| Compound | Symmetry | Case | Method | Remark | Result |
|---|---|---|---|---|---|
| LuLiSTe | P3m1, trigonal | (11-20) surface plane, 6.1 Å film | AM05 | doubtful: it includes the strain energy of another functional's geometry | surface energy γ 0.67 J/m² |
| SrBaSb2O7 | Amm2, orthorhombic | - | DFT-r2SCAN | - | mean bond length at the Ba site for 6-fold coordination 2.676 Å |
| HfSe3 | P2_1/m, monoclinic | magnesium dopant on a hafnium site (Mg_{Hf}), 1 in 8 | DFT-HSE06 | doubtful: it includes the strain energy of another functional's geometry | substitution energy 3.94 eV |
| GaSe | - | Te substituting for Se (site 1 of 3) in a sheet, 1 in 18 | DFT-HSE06 | - | calculated max. energy gap near EF 2.672 eV; calculated E_gap (HOMO-LUMO) 2.672 eV |
| TiCoScSi2 | C2/m, monoclinic | (010) surface plane, 7.7 Å film | r2SCAN+rVV10 | - | average DOS within approximately ±0.2 eV of the Fermi level 0.884 states/eV per atom |
| CrLaP2O8 | P-3, trigonal | - | DFT-HSE06 | - | lattice parameter a 4.950 Å; c 6.864 Å |
| PdBr3 | C2/m, monoclinic | - | HSE06+D3(BJ) | doubtful: it includes the strain energy of another functional's geometry | formation enthalpy -0.41 eV/atom |
| AlTi3O | Cmcm, orthorhombic | neutral vacancy on the aluminum sublattice (V_{Al}), 30-atom cell, from the pure elements | AM05 | doubtful: it includes the strain energy of another functional's geometry | ΔEf 3.10 eV |